Simulation summary

SiO₂(101) (α-cristobalite, 4.9 NH₂ nm⁻²), Cl atom (in Cl3Hf; bonded to Hf; one of 3 alike) of the adsorbed product of the step N-H* + HfCl4 → N-HfCl3* + HCl, at a coverage of 0.61/nm² | PBEsol ΔSCF on r2SCAN+rVV10 geometries (remark: its lab check passed, but had no case like this; one of several forms of this termination; the surface is metastable, as it has a lower form; the product may have lower forms) | core-level Cl 2p3/2 binding energy (from the vacuum level of the adsorbate-free surface, calibrated to one measured line): 202.50 eV
previously adsorbate-free noncrystalline InGaZnO₄ surface carrying 12.0 hydrogen adatoms per square nanometer, 1.16 nm² supercell | r2SCAN+rVV10 (remark: a rebuilt layer, which a real surface needn't reach; from a provisional projection; one patch of a glass that a learned potential made) | mean ICOHP of the intact back bonds to O before the modification (surface Ga bonded to 1 H of the added atoms): -5.54 eV | mean ICOHP of the intact back bonds to O after the modification (surface Ga bonded to 1 H of the added atoms): -5.59 eV
gas-phase ion-pair formation e⁻ + GaH2(NMe2) → GaH2⁺ + NMe2⁻ + e⁻ | ωB97M-V//ωB97X-D3(BJ) (remark: not checked against measurements) | thermochemical threshold energy at 0 K: 9.89 eV
vacancy left by removing one Si atom from the Sc/Si-terminated (001) surface of CrB-type ScSi, non-reconstructed surface | RPBE (remark: the same calculation in r2SCAN missed its lab check on pure metals' adatoms) | migration barrier (along [100]): 1.32 eV | activation energy of diffusion, formation plus migration (along [100], stoichiometric crystal at 300 °C): 2.07 eV | migration barrier (across [100]): 1.94 eV | activation energy of diffusion, formation plus migration (across [100], stoichiometric crystal at 300 °C): 2.69 eV
HfO₂ (polar orthorhombic, No. 29) doped with V on 6.25% of cation sites and N on 3.12% of anion sites, stress-free, one Hf₃₀V₂O₆₂N₂ SQS, monodomain, 1 = long axis, 3 = polarization direction with fluorite as the nonpolar reference | DFT-PBEsol (remark: not checked against measurements) | elastic constant C11: 301 GPa | elastic constant C22: 364 GPa | elastic constant C33: 367 GPa | elastic constant C23: 112 GPa | elastic constant C13: 82 GPa | elastic constant C12: 107 GPa
bare amorphous HfO2, recoil ejection of O from the surface, kick along the outward normal to the O atom, which has 2 O-Hf bonds to the surface and is outermost, 1.19 nm² cell at 0 K | RPBE on r2SCAN geometries (remark: not checked against measurements; a learned potential made the glass) | frozen-atom removal energy (to take neutral O far away with every atom frozen): 9.02 eV
an isolated pair of neutral Cr and La atoms, lowest electronic state found, spin-unrestricted | scalar-relativistic Hartree-Fock (remark: unlike r2SCAN's) | net number of unpaired spins (0.4 Å apart): 3 | net number of unpaired spins (1.3 Å apart): 3 | net number of unpaired spins (1.4 Å apart): 3 | net number of unpaired spins (1.5 Å apart): 3 | net number of unpaired spins (1.6 Å apart): 3
Si, Bi-vacancy complex (V_{Si}–Bi_{Si}), total spin moment of 1 μB in the 0 charge state and 2 μB in the -1 charge state | DFT-r2SCAN (remark: the spin is unsure; may be a broken-symmetry spin state; from an extrapolated curve; such barriers missed their lab check, and real ones can be far lower) | classical capture barrier from the configuration-coordinate curves (hole capture at charge -1): 0.69 eV
aqueous oxidation of the Si-Ge bond of SiH-Ge at a corner of a ten-atom cage cut from silicon and capped with H, as on a (111) face, with Si elsewhere (a cluster model of SiGe) by H2O2, extra explicit H2O: 3, etchant: 1 mol/L, reaction type: multistep oxidation | PBE0-D3(BJ)/SMD//B3LYP-D4 (remark: this method missed its lab check; in ωB97M-V/SMD it lies below a neighboring minimum, so is no barrier from that side) | Gibbs energy of the first transition state relative to the separated reactants (Si-O forms and 2 H transfers, 25 °C): 91.0 kJ/mol
CCHC* → CHC* + C* on Ru(0001) | RPBE//rev-vdW-DF2 (remark: not checked against measurements) | reaction energy (each species adsorbed separately): -0.27 eV
hydroxylated α-Al2O3(0001), with 15.3 bridging OH per nm², band of the O-H stretch of hydrogen-bonded OH bonded to two Al (the 2nd highest in wavenumber of 4 such; 3 modes per cell) at the reacting site before the step O-H* + O-MoF5* → (O)2MoF4* + HF (earlier: MoF6 binds at O-H and loses F as HF), 1.4 nm² cell | r2SCAN+rVV10 (remark: such values missed their lab check in r2SCAN+rVV10) | harmonic wavenumber (intensity-weighted mean): 3769 cm-1 | harmonic wavenumber with D in place of H: 2744 cm-1
In₂O₃ (amorphous), O atom (bonded to 3 In; 3.96 Å from the defect) at an O vacancy holding one H (charge +1; as H on metal; the missing O was bonded to 3 In; nearest metals In at 1.6 Å, In at 2.2 Å, In at 2.4 Å, In at 3.1 Å and In at 3.8 Å) | DFT-r2SCAN (remark: such values missed their lab check; a learned potential made the glass; includes a lasting rearrangement of the glass) | quadrupole coupling C_Q of ¹⁷O: 3.47 MHz | field-gradient asymmetry η: 0.38
bare W(110) vs. amorphous Si₃N₄ (4.3 nm⁻² NH₂, 4.3 nm⁻² NH), initial uptake of dimethylbis(methylcyclopentadienyl)hafnium after the inhibitor aniline (100 Pa; a layer with a one-molecule gap in each cell wherever it stays), precursor pressure of 10 Pa | transition-state theory on optB88-vdW//r2SCAN+rVV10 (no better than guessing on published processes) (remark: r2SCAN+rVV10 missed its lab check on sticking probabilities; first steps on ideal surfaces, not a film's selectivity; one patch of a glass that a learned potential made; the slab has a lower form; this approach missed its lab check on selectivity; uptake on W(110) may be too high) | log10 of the uptake rate on W(110) over that on Si3N4 (150 °C): 7.8 | log10 of the uptake rate on W(110) over that on Si3N4 (250 °C): 7.4 | log10 of the uptake rate on W(110) over that on Si3N4 (350 °C): 6.5
hydroxylated monoclinic ZrO₂(-111) surface (4.5 bridging OH/nm²), Cl atom (in ClF; bonded to F, and to 2 O of the surface) of reacted ClF3 (split into ClF (on O) and 2 × F (on Zr)), at a coverage of 0.75/nm² | PBEsol ΔSCF on r2SCAN+rVV10 geometries (remark: its lab check passed, but had no case like this; other products may be lower; less sure, as electrons probably drifted into a level that the hole pulls down) | core-level Cl 2p3/2 binding energy (from the vacuum level of the adsorbate-free surface, calibrated to one measured line): 207.77 eV
single Bi atom on free-standing monolayer 1H-TaS₂ with a single Ta vacancy | RPBE on rev-vdW-DF2 geometries (remark: not checked against measurements; leaving the opening costs more) | barrier to pass through the sheet from where it lands: 1.26 eV
a-In-Zn-O (cation ratio In:Zn = 1:5), Zn atom (bonded to 4 O; 3.63 Å from the defect) at interstitial H (charge -1; as a hydroxyl; nearest metals Zn at 2.4 Å, Zn at 2.5 Å, In at 2.6 Å, Zn at 2.7 Å and In at 2.9 Å) | DFT-r2SCAN (remark: such values missed their lab check; a learned potential made the glass; it may ionize in a larger cell; metals trap two of the electrons, and in HSE06 such forms are almost never as stable as charge +1) | quadrupole coupling C_Q of ⁶⁷Zn: -19.3 MHz | field-gradient asymmetry η: 0.79
O-site vacancy in 1:5 Ga:Zn amorphous oxide (cation atomic ratio), site average | DFT-r2SCAN (remark: a learned potential made the glass; not checked against measurements; the RPA puts such levels lower in energy) | transition level below conduction band (+2/0): 0.11 eV | transition level below conduction band (+2/0, after any downhill hop at each charge): -0.09 eV | transition level below conduction band (+2/0, with both charges kept at one site): 0.17 eV
Al in Fm-3m, [010] step on the (100) surface, vicinal (701), 14.1 Å terraces, step height 1 ML, no reconstruction, Al site with CN = 11 for r_cut = 3.41 Å | DFT-PBEsol | outward displacement from the bulk site (normal to the vicinal surface): -0.03 Å | mean change in its bond lengths from the bulk: -0.3 %
a-In-Ga-O (cation ratio In:Ga = 3:1), O atom (bonded to 3 In and 1 Ga; 3.00 Å from the defect) at an O vacancy holding one H (charge -1; as H on metal; the missing O was bonded to 3 In and 1 Ga; nearest metals Ga at 1.3 Å, In at 1.7 Å, In at 2.6 Å, In at 2.6 Å and In at 3.7 Å) | DFT-r2SCAN (remark: not checked against measurements; a learned potential made the glass; metals trap two of the electrons, and in HSE06 such forms are almost never as stable as charge +1; without the cell's charged background, about 0.2 eV higher per unit of positive charge; with the core hole its sign may differ) | initial-state O 1s binding-energy shift (relative to its element's mean in the defect-free film): 0.58 eV | initial-state O 1s binding-energy shift (relative to the same atom without the defect): 0.06 eV
acetic acid adsorbed on hydroxylated bixbyite Y2O3(111), with 3.1 bridging OH per nm², coverage 0.52 per nm², intact | r2SCAN+rVV10 (remark: at best metastable, as a reacted form is lower in r2SCAN+rVV10) | deformation energy of the surface: 0.87 eV | deformation energy of the adsorbate: 2.46 eV | interaction energy of the deformed adsorbate and surface: -4.83 eV | nonlocal dispersion term of the adsorption energy: -0.30 eV
SiCl₃CH₃ on Mo(110) | optB88-vdW//rev-vdW-DF2 (remark: the same calculation in rev-vdW-DF2 missed its lab check on binding energies) | harmonic free energy of adsorption at 10 Pa (200 °C): 0.46 eV | harmonic free energy of adsorption at 10 Pa (300 °C): 0.70 eV | harmonic free energy of adsorption at 10 Pa (400 °C): 0.93 eV
a shorted capacitor of wurtzite AlN (0001) between Zr(0001) electrodes, 8 cation planes thick, hcp Zr strained to fit the film, single domain | PBEsol in Quantum ESPRESSO on r2SCAN+rVV10 geometries (remark: not checked against measurements; an electrode reconstructed; an interface reacted) | out-of-plane electric field in the film (negative if it opposes the polarization): 2.6 MV/cm
surface reaction C₂H₄(ads) → 2 CH₂(ads) on the Si-terminated (210) face of TiSi (lattice parameters b < c < a) | optB88-vdW//rev-vdW-DF2 (remark: not checked against measurements) | reaction energy (each species adsorbed separately): -0.30 eV
otherwise clean Si(001)-2×1, with its top layer of Ge, reaction C2H5* → H* + C2H4(g) (β-hydride elimination; the group's β H atom goes to a surface Ge atom that is two bonds from its site) at the two atoms of one dimer (Ge-C2H5 and Ge-H), 2.36 nm² cell | rev-vdW-DF2//r2SCAN+rVV10 (remark: not checked against measurements; a state with two lone dangling bonds may have a lower, spin-polarized form) | reaction energy (to the adsorbed products, before desorption): 1.28 eV